DFT results

Task: estimate the r²SCAN result for Cs2RbFeF6 (space group Fm-3m).
Answer: largest spin moment on one atom 4.174 μB

Task: estimate the LDA+U result for the F8 Fe2 Mn1(101) surface (space group No. 121) (4.3 Å film) (remark: not the ground state).
Answer: largest spin moment on one atom 4.569 μB

Task: estimate the r2SCAN+D3(BJ) result for Al1 Ba2 O6 Ru1 (space group No. 225) (remark: not the ground state).
Answer: largest spin moment on one atom 1.683 μB

Q: What does HISS give for the F6 Mn1 Ti1(001) surface (space group No. 225) (4.0 Å film)?
A: The largest spin moment on one atom is 4.409 μB.

Q: What does PBEsol give for X1-Gd2SiO5?
A: The largest spin moment on one atom is 6.802 μB.

Q: What does WC give for Ba3 Ca1 O9 Ru2 (space group No. 194) (remark: not the ground state)?
A: The largest spin moment on one atom is 1.178 μB.

Q: What does mBJ give for Cr1 Ga2 O6 Sc1 (space group No. 146)?
A: The largest spin moment on one atom is 2.750 μB.

Q: What does PBEsol give for the As2 Co1 O6(10-11) surface (space group No. 162) (12.1 Å film) (remark: not the ground state)?
A: The largest spin moment on one atom is 2.576 μB.